Relaxed structures from a DFT study of the aqueous cleavage of the Ge-Ge bond of GeH(OH)2-GeH3 (a cluster model of germanium) by HF with H3O⁺; 3 further explicit waters, its parts already together

They can include metastable forms and fragments. Learned potentials proposed many of the starting structures.

The reactants' complex (1 F, 2 Ge, 16 H and 6 O atoms, charge +1, singlet), relaxed in B3LYP-D4 in a continuum of water:
25
pbc="F F F"
O 0.438 1.711 0.009
Ge 1.555 0.907 -1.21
O 0.434 -0.13 -2.234
Ge 3.067 -0.609 -0.048
F -1.728 2.572 -0.555
O -1.438 -1.412 -1.021
O -0.523 -2.075 1.269
O 0.432 0.273 2.318
O -3.279 0.355 -0.742
H 0.395 1.22 0.87
H 2.001 2.063 -2.114
H 0.042 0.362 -2.974
H 4.335 -0.774 -0.898
H 3.401 0.007 1.319
H 2.341 -1.951 0.118
H -0.79 2.204 -0.323
H -2.193 -0.729 -0.882
H -0.685 -0.922 -1.512
H -1.081 -1.681 -0.09
H -1.218 -2.43 1.846
H -0.191 -1.261 1.72
H -0.07 0.643 3.063
H 1.348 0.202 2.636
H -3.796 0.25 0.073
H -2.797 1.207 -0.639

The products' complex (1 F, 2 Ge, 16 H and 6 O atoms, charge +1, singlet), relaxed in B3LYP-D4 in a continuum of water:
25
pbc="F F F"
O 0.07 -1.644 1.489
Ge -0.076 -2.503 -0.035
O -0.585 -1.444 -1.398
Ge -3.061 0.45 0.793
F 1.587 -2.829 -0.592
O 0.945 0.59 -1.922
O 0.186 2.458 -0.252
O 2.943 -0.285 -0.635
O 1.471 0.676 1.465
H -2.108 0.763 1.958
H -0.839 -3.806 0.092
H -1.539 -1.251 -1.395
H -2.588 1.194 -0.47
H -3.062 -1.063 0.515
H -4.485 0.912 1.149
H 2.772 -1.245 -0.627
H 1.823 0.253 -1.467
H 0.622 1.361 -1.351
H 0.286 -0.167 -1.775
H -0.779 2.54 -0.167
H 0.514 3.36 -0.404
H 1.722 1.023 2.335
H 2.614 0.03 0.241
H 1.005 1.406 0.999
H 0.56 -0.779 1.454

An intermediate (1 F, 2 Ge, 16 H and 6 O atoms, charge +1, singlet), relaxed in B3LYP-D4 in a continuum of water:
25
pbc="F F F"
O 0.178 -2.736 0.485
Ge -0.504 -0.71 1.762
O -1.806 -0.684 0.471
Ge 1.686 0.149 1.126
F -1.187 0.786 2.637
O 0.954 -1.77 -2.034
O -0.257 2.366 -1.494
O -1.006 -0.029 -1.848
O -0.862 3.017 1.064
H 0.924 -3.193 0.903
H -0.83 -1.774 2.813
H -0.758 2.987 -2.046
H 1.93 1.456 1.897
H 1.714 0.394 -0.386
H 2.723 -0.914 1.519
H -0.215 -0.633 -2.007
H 1.843 -1.379 -2.008
H 0.5 -2.48 -0.409
H 0.95 -2.36 -2.805
H -0.144 3.523 1.474
H -0.678 0.952 -1.742
H -1.377 -0.307 -0.925
H -2.309 -1.514 0.447
H -0.472 2.609 -0.553
H -0.995 2.247 1.658

The reactants' complex (1 F, 2 Ge, 16 H and 6 O atoms, charge +1, singlet), relaxed in B3LYP-D4 in a continuum of water:
25
pbc="F F F"
O 1.051 0.396 -0.81
Ge 0.463 -0.958 0.229
O 0.114 -0.073 1.89
Ge -1.709 -1.84 -0.446
F 1.339 -2.991 -2.758
O -1.127 1.979 -1.135
O 2.075 -0.67 -3.064
O -1.865 1.595 1.565
O 2.171 0.942 3.03
H 0.292 1.001 -1.03
H 1.705 -1.778 0.582
H 0.92 0.363 2.353
H -1.804 -3.299 0.02
H -2.782 -0.971 0.224
H -1.781 -1.735 -1.974
H -0.647 0.595 1.84
H -1.485 1.893 -0.224
H -1.795 1.57 -1.706
H 1.709 -0.183 -2.277
H 1.63 -2.045 -2.901
H 1.66 -0.264 -3.842
H -2.724 1.162 1.698
H -1.88 2.383 2.134
H 2.439 1.786 2.631
H 2.03 1.142 3.97

An intermediate (1 F, 2 Ge, 16 H and 6 O atoms, charge +1, singlet), relaxed in B3LYP-D4 in a continuum of water:
25
pbc="F F F"
O 0.583 -0.764 0.235
Ge -0.436 -0.095 -1.203
O 1.418 1.201 -1.551
Ge -1.678 1.934 -0.675
F -1.843 -1.294 -0.862
O 0.303 -3.127 1.118
O 1.686 2.988 0.497
O 0.97 0.898 2.122
O -1.632 -3.966 -0.569
H 0.445 -1.734 0.58
H 0.049 -0.786 -2.475
H 2.53 3.435 0.668
H -3.01 1.846 -1.434
H -0.873 3.168 -1.096
H -1.912 1.911 0.843
H 0.147 1.101 2.593
H -0.383 -3.571 0.552
H 0.719 -0.115 1.028
H 1.12 -3.635 0.992
H -1.839 -3.023 -0.752
H 1.596 1.86 -0.833
H 1.207 1.725 1.635
H 2.228 0.672 -1.633
H 1.035 3.7 0.379
H -2.433 -4.329 -0.16

An intermediate (1 F, 2 Ge, 16 H and 6 O atoms, charge +1, singlet), relaxed in B3LYP-D4 in a continuum of water:
25
pbc="F F F"
O -1.061 -1.034 1.164
Ge -1.012 -2.224 -0.148
O -0.701 -1.291 -1.648
Ge -2.845 1.577 0.514
F 0.53 -3.051 0.188
O 2.641 -1.202 0.177
O 1.095 0.244 1.724
O 1.378 0.236 -1.621
O 0.695 2.173 -0.007
H -1.719 -0.257 0.983
H -2.109 -3.266 -0.253
H -0.865 -1.788 -2.469
H -1.884 2.745 -0.042
H -3.904 1.726 -0.666
H -3.608 2.525 1.542
H 0.539 -0.34 -1.709
H 3.593 -1.378 0.248
H 1.815 -0.289 1.26
H 2.184 -2.066 0.175
H 0.23 -0.294 1.564
H 0.981 1.081 1.168
H 1.993 -0.297 -1.021
H 1.113 1.057 -1.086
H 1.185 3.011 -0.01
H -0.263 2.405 -0.026

An intermediate (1 F, 2 Ge, 16 H and 6 O atoms, charge +1, singlet), relaxed in B3LYP-D4 in a continuum of water:
25
pbc="F F F"
O 0.873 0.249 -1.018
Ge 0.329 1.993 -0.505
O 1.791 2.806 -1.369
Ge 0.736 2.454 1.848
F -1.36 0.911 0.271
O -1.966 -2.702 -0.754
O -0.917 -1.225 -2.436
O -1.287 -1.343 1.291
O 1.222 -1.347 0.837
H 1.679 0.331 -1.558
H -0.715 2.546 -1.478
H 2.594 2.778 -0.827
H -0.451 3.235 2.438
H 2.028 3.278 2.025
H 0.882 1.114 2.594
H -1.386 -0.384 0.939
H -1.542 -3.578 -0.745
H -1.749 -2.238 0.14
H -1.496 -2.101 -1.52
H -0.421 -1.704 -3.12
H -0.249 -0.666 -1.954
H 0.26 -1.442 1.178
H -1.724 -1.404 2.155
H 1.737 -0.919 1.545
H 1.132 -0.642 0.023
